DD-PBE0 on HSE06 geometries run on sapphire (Al2O3), Pd_{Al} defect, charge -2, spin 1/2, about C1 symmetry, nucleus: Al with 6 O at 1.82 to 2.07 Å, 2.8 Å from the atom with the most spin finished: ²⁷Al nuclear quadrupole coupling constant (NQCC) = -3.37 MHz, ∫(ρ↑ − ρ↓) dV over the atom's Voronoi cell = -0.001 electrons
hybrid DFT (HSE06) run on wurtzite AlN (P63mc), Ca_{Al}–Mg_{Al}, charge 0, spin 1, about Cs symmetry, nucleus: Al with 4 N at 1.87 to 1.88 Å, 4.86 Å from the atom with the most spin, mean of 2 alike (remark: the ground state is unsure) finished: ²⁷Al nuclear quadrupole coupling constant (NQCC) = 4.29 MHz, EFG asymmetry parameter η = 0.02, ∫(ρ↑ − ρ↓) dV over the atom's Voronoi cell = -0.002 electrons, site-projected net spin of s character (PAW sphere) = -0.003 electrons, local p-channel spin population (PAW-sphere projection) = -0.006 electrons, d-orbital spin population in the atom's PAW sphere = 0.004 electrons
r²SCAN on HSE06 geometries run on ferroelectric orthorhombic HfO2, Al_{Hf}–Y_{Hf}, charge -1, spin 1/2, about C1 symmetry, nucleus: Al with 6 O at 1.90 to 2.04 Å, part of the defect, 1.9 Å from the atom with the most spin (remark: this charge is never the stable one; the electron may be partly the host's own) finished: ²⁷Al nuclear quadrupole coupling constant (NQCC) = -4.57 MHz, ∫(ρ↑ − ρ↓) dV over the atom's Voronoi cell = -0.010 electrons
r²SCAN on HSE06 geometries run on ordered Hf0.5Zr0.5O2 (Pc), Al_{Hf}–F_{O}, polar orthorhombic phase, Hf and Zr in alternate (001) planes, charge -1, spin 1/2, on the O site with 2 Hf and 1 Zr at a mean 2.11 Å, about C1 symmetry, nucleus: Al with 5 O at 1.89 to 2.00 Å and 1 F at 1.93 Å, part of the defect, 4.05 Å from the atom with the most spin finished: ²⁷Al nuclear quadrupole coupling constant (NQCC) = 4.37 MHz, ∫(ρ↑ − ρ↓) dV over the atom's Voronoi cell = 0.000 electrons